Simulation summary

SrBe2PAs (I4mm) by SevenNet-l3i5 (machine-learned potential) (remark: without LO-TO splitting) → highest zone-center phonon frequency 450 cm-1
ordered Ga0.875Al0.125N (P3m1), C-on-N substitution (site 6 of 8), 12.5% C-doped by DFT-HSE06 (remark: doubtful: the k-mesh, or the interpolation on it, may be too coarse) → theoretical widest gap near the Fermi level 1.536 eV, net spin moment of the cell 0.000 μB, largest spin moment on one atom 0.000 μB
Sr3LaAg2Zn2 (Cm) by DFT-r2SCAN → bulk modulus 31 GPa
Sr2Zn4AlGe3 (P-4m2), neutral missing Zn atom (site 1 of 3), supercell of 30 atoms by DFT-r2SCAN → mean outward shift of the defect site's first shell of neighbours -0.022 Å, largest shift of a host atom 0.097 Å
ordered Al0.5Ga0.5Ge2Sb (I-4) by PET-OMat-S (machine-learned potential) → volume 27 Å³/atom
(11-20) ZrPtGe surface (P63mc), slab thickness = 6.4 Å by SevenNet-0 (machine-learned potential) → surface energy 1.2 J/m2
Tl2CO3 (C2/m), neutral missing O atom (site 2 of 2), 36-atom supercell, elemental reference states by DFT-r2SCAN → formation energy 4.2 eV
Ca2PbI6 (P-31m) by rVV10 → hole mass (harmonic mean over directions) 1.102 m_e, shear modulus (Hill average) 7.97 GPa, Young's modulus (Hill average) 20.59 GPa, elastic constant C11 31.91 GPa, elastic constant C12 10.29 GPa
Au6Ag15Zn10Ni2 (Cm), close pair by DFT-HSE06 (remark: doubtful: it includes the strain energy of another functional's geometry) → interaction energy of the pair (negative for attraction) 0.365 eV
(110) MnFe3 surface (P4/mmm), slab thickness = 7.8 Å by DFT-PBEsol → mean distance to the nearest neighbour 2.384 Å, distance between the film's outermost nuclei 5.825 Å, shortest distance between two atoms 2.377 Å
(11-20) KZnP surface (P63/mmc), slab thickness = 8.1 Å by DFT (LDA) → electron affinity 2.7 eV
Fe3GaSi2 (P6/mmm) by DFT-HSE06 → theoretical band gap 0.0 eV
Zr2TiPd4Sb4 (I-42m) by PET-MAD-S 1.6 (machine-learned potential) → volume 22 Å³/atom
PbN2S2 (P212121), Se-on-S substitution (1-fold site), substituted fraction x = 1/16 by r²SCAN+rVV10 → substitution energy 0.2 eV
PtS2Cl2 (C2/m), two-dimensional crystal, layer count 1 by r²SCAN+rVV10 → ionization energy 7.0 eV
SrAu2P (I-4m2) by DFT-HSE06 → theoretical band gap 0.0 eV
SrNiCuSi (R3m) by DFT-HSE06 → theoretical band gap 0.0 eV
Ba2P7I (P21/m), S-on-P substitution (site 5 of 5), substituted fraction x = 1/28 by TASK → net spin moment of the cell 1 μB, largest spin moment on one atom 0.186 μB
MnCu2Zn6 (C2/m) by DFT-HSE06 (remark: not the ground state) → net magnetic moment 0.5 μB/atom
LiH2N, sheet by TM → electron affinity 3.0 eV
(11-20) Sr2BiI surface (R-3m), slab thickness = 7.3 Å by DFT-r2SCAN → ionization energy 3.5 eV
MgLu2TiO6 (P21/c), neutral Li interstitial, 40-atom cell by DFT (LDA) → theoretical widest gap near the Fermi level 3.312 eV, theoretical gap between filled and empty levels 0.000 eV
Mn3WO6 (R-3), neutral Mn on the W site (site 1 of 2), supercell of 40 atoms by DFT-PBEsol (remark: not the ground state) → theoretical gap between filled and empty levels 0.000 eV, theoretical widest gap near the Fermi level 0.273 eV
(001) AgZn4 surface (Immm), slab thickness = 13.6 Å by DFT-PBEsol → work function 4.2 eV